α-quartz SiO2, Cu–N defect pair (Cu_{i}–N_{O}), charge -1, spin 1/2, about C1 symmetry, nucleus: O with 2 Si at 1.60 to 1.65 Å, 3.37 Å from the atom with the most spin / PBEsol on HSE06 geometries (remark: this charge is never the stable one) / isotropic ¹⁷O hyperfine coupling a -14.7 MHz / axial ¹⁷O hyperfine coupling b (A∥ = a + 2b) -2.53 MHz / quadrupole coupling eQVzz/h of ¹⁷O -5.08 MHz / net spin on the atom (in its Voronoi cell) 0.019 electrons